DFT results

crystal  symmetry  system  method  remark  vibrational frequency below which modes carry 50% of the phonon heat flux [THz]  MFP below which phonons contribute 50% of the lattice thermal conductivity [nm]
3C-SiC  F-43m, cubic  carbon-site barium, +4 charge state, 1 × 10²⁰ defects per cm³, at 300 K within the relaxation time approximation, excluding scattering by free carriers  PBEsol (partly with r2SCAN force constants) + T-matrix and Boltzmann transport  the same calculation in r2SCAN missed its lab check on dopants that give free carriers; the defect's scattering is probably a little low; from a small supercell, whose images affect the defect strongly  4.6  210